{"compound": "4H-SiC", "system": "B substituting for C, 4H polytype, charge 0, spin 1/2, on the quasi-cubic site of C, about C1 symmetry", "method": "HSE06", "net spin on all the B atoms [electrons]": 0.33, "net spin on all the C atoms [electrons]": 0.47, "net spin on all the Si atoms [electrons]": 0.20}
{"compound": "h-BN", "space_group": "P63/mmc, no. 194", "system": "B vacancy, at the measured lattice, charge -2, spin 1/2, about Cs symmetry", "method": "DD-PBE0 on HSE06 geometries", "net spin on all the B atoms [electrons]": 0.01, "net spin on all the N atoms [electrons]": 0.99}